Simulation summary

When a vacancy–N defect pair (V_O–N_O) in β-gallium oxide (C2/m) (O sites with 4 Ga ligands, mean bond length 2.01 Å, and 4 Ga ligands, mean bond length 2.01 Å, net spin moment 1 μB when the charge is +2 and 0 μB when it is +1, metastable geometry at charge +2) is calculated with DD-r2SCAN (remark: such barriers missed their lab check, and real ones can be far lower), the height of the crossing point above the initial-state minimum in the configuration coordinate diagram, electron capture at q = +2 is 0.88 eV and the Marcus barrier for conduction-band electron capture by the +2 charge state is 0.67 eV. When a vacancy–Ag defect pair (V_Zn–Ag_Zn) in wurtzite zinc oxide (total magnetic moment 1 μB for q = -2 and 0 μB for q = -3) is calculated with DD-r2SCAN (remark: the pair isn't bound at some charges; such barriers missed their lab check, and real ones can be far lower), the height of the crossing point above the initial-state minimum in the configuration coordinate diagram, electron capture at q = -2 is 0.06 eV and the Marcus barrier for conduction-band electron capture by the -2 charge state is 0.05 eV. When a N-on-O substitution (N_O) in ordered Hf0.5Zr0.5O2 (Pc) (at an O site coordinated by 2 Hf and 1 Zr (mean distance 2.11 Å), magnetic moment 1 μB in charge state 0 and 0 μB in charge state -1, metastable configuration in charge state -1) is calculated with r2SCAN (remark: one charge is never the lowest (negative U); the host also self-traps holes; from an extrapolated curve; such barriers missed their lab check, and real ones can be far lower), the classical hole capture barrier at charge -1 from the configuration coordinate diagram is 0.05 eV. We ran r2SCAN on a Ta–Ba defect pair (Ta_Hf–Ba_Hf) in monoclinic hafnium oxide (P2_1/c) (total magnetic moment 0 μB for q = +1 and 1 μB for q = 0) (remark: one charge is never the lowest (negative U); the carrier changes its orbital on the way; the host also self-traps holes; from an extrapolated curve; such barriers missed their lab check, and real ones can be far lower) and found that its classical hole capture barrier at charge 0 from the configuration coordinate diagram is 0.63 eV and its ΔE_b for h⁺ capture (Marcus), initial charge state 0 is 0.72 eV.